Calculated properties

r2SCAN meta-GGA gives L12 ZrIr3 (Pm-3m) a calculated bandgap energy of 0.0 eV.
PBEsol predicts that HfO2: monoclinic HfO2 with 1 N and 1 O added, in charge state −1, structure a1f91e has an energy difference ΔE with respect to the starting configuration of -2.26 eV.
r2SCAN meta-GGA predicts that Sc2In2Ti3N4 (R-3m) has a theoretical density of 5.97 g/cm^3, a formation energy ΔEcp relative to the most competing phases of 61 meV atom⁻¹, an atomization energy per atom of 5.73 eV/atom and a D(EF) of 0.43 per eV per atom.
PBE gives Cu(111) (T = 100 °C, p = 10000 Pa) a minimum energy change for swapping with a second-layer atom of 0.00 eV, a barrier for the reaction of atomic oxygen with atomic hydrogen of 1.13 eV and a common logarithm of the cleaning duration in seconds of 1.56.